{"compound": "KSrP", "space_group": "No. 62", "method": "HSE06", "computed direct gap Eg^dir [eV]": 2.20}